DFT results

Compound	Space group	Method	Remark	CBM effective mass [m_e]
Li2BaI4	C2/m	DFT-PBEsol	doubtful: two programs disagree under PBEsol	0.66
LaLiNCl	R3m, no. 160	hybrid DFT (HSE06)	-	0.43
ordered Mg0.5Zn1.5OS	C2, no. 5	HISS	-	0.25
ordered Cs2CdSe0.5S1.5	Cm, no. 8	r²SCAN+D3(BJ)-ATM	-	0.30
AgCuS2C2O6F6	R3, no. 146	PBEsol+D3	-	1.10
Ba2Mg4P2SbAs	I4mm	mTASK	-	0.36
LuLaCdSiO6	R3, no. 146	r²SCAN+D4	-	0.47
Zn4SSe2Te	R3m	HISS+SOC	-	0.16
Na2CdGeS4	I-42m	DFT-PBEsol	-	0.49
AlInCuLiTe4	I-4, no. 82	DFT-PBEsol	-	0.14
Al3SbS4Se2	Cm	DFT-PBEsol	-	1.16
PdKCsC2	P3m1, no. 156	DFT-PBEsol	-	0.49